Calculated properties

At the HSE06 level, A15 Nb3Pt (space group Pm-3n) (-3% biaxial strain in the (110) plane, other dimensions held) shows a computed band gap of 0.0 eV. In experiments on unstrained Nb3Pt (A15, Pm-3n), the band gap is 0 eV (a metal, no gap).